First-principles data

Calculations on a two-dimensional crystal of gallium(II) sulfide (two layers, turned 180°, S over S) with PET-MAD-S 1.6+D3(BJ) (machine-learned potential) yield a bilayer E$_{bind}$ per unit area of 0.171 J m⁻².
Calculations on a two-dimensional crystal of SbBiSeTe$_2$ (two layers, parallel, Te over Te) with PBEsol+D3 yield a bilayer E$_{bind}$ per unit area of 0.237 J m⁻².
With PBE+D3(BJ), we obtain for a two-dimensional crystal of indium monoselenide (two layers, turned 180°, Se over Se) a bilayer E$_{bind}$ per unit area of 0.189 J m⁻².
With PBE+D3(BJ), we obtain for a two-dimensional crystal of cadmium bromide (two layers, parallel, Br over a deeper Br) a bilayer E$_{bind}$ per unit area of 0.195 J m⁻².